* CdPb5O6, sheet, +1% uniaxial strain in its plane, at right angles to a shortest lattice vector, other dimensions held: PBEsol mean distance to the closest neighbouring atom 2.253 Å, thickness between the outermost atoms 2.473 Å, shortest Pb nearest-neighbour distance 2.277 Å, largest Pb–ligand distance in the first coordination shell 2.375 Å